Simulation summary

According to r²SCAN, an O vacancy with added H near the interface of orthorhombic HfO₂(100) on amorphous SiO₂ (0.3 Å beyond interface 1, inside orthorhombic HfO₂) (remark: one site in one model; a metastable level in HSE06; the passivant doesn't stay bonded at the defect; its depth differs with its charge; the same calculation in HSE06 missed its lab check) has an E(+3/+2) − E_v, orthorhombic HfO₂ of 4.19 eV, an E(+2/+1) − E_v, orthorhombic HfO₂ of 0.96 eV and an E(+1/0) − E_v, orthorhombic HfO₂ of 4.12 eV.